According to DFT (r2SCAN), Hf$_{0.5}$Zr$_{0.5}$O$_2$ (polar orthorhombic Pca2₁) doped with Sc on 12.5% of the cation sublattice and charge-balanced by vacancies on 3.12% of O sites ((001)-oriented film at -2% epitaxial strain, biaxial, one Hf$_{14}$Zr$_{14}$Sc$_4$O$_{62}$ special quasirandom structure, uniform switching through the t-phase) (remark: the same calculation in r2SCAN+rVV10 missed its lab check; the polar phase is strongly distorted; real films switch at far lower fields) has a homogeneous-switching coercive field from the path's steepest slope, forward of 7.2 MV/cm and an E$_c$,int from the path's maximum slope, backward direction of 5.9 MV/cm.